Computed values

CoIn$_{2}$Y$_{2}$ (C2/m, No. 12) was studied in PBEsol, where its DOS within ~0.4 eV of E$_{F}$ equals 0.719 states/eV per atom. A neutral tin-site vacancy (7-fold site) in Ni$_{3}$Sn$_{7}$ (Im-3m, No. 229) (40-atom supercell) was studied in HSE06 (remark: doubtful), where its DOS within ~0.4 eV of E$_{F}$ equals 0.437 states/eV per atom.